| Crystal | Symmetry | Method | Ge-site Vzz [×10²¹ V/m²] | EFG asymmetry parameter η at the Ge site | Absolute value of the nuclear quadrupole coupling constant of germanium [MHz] | Maximum germanium nuclear quadrupole resonance (NQR) frequency [MHz] |
|---|---|---|---|---|---|---|
| Ni₆GeSe₂ | I4mm | r2SCAN meta-GGA | -1.85 | 0.02 | 8.77 | 1.46 |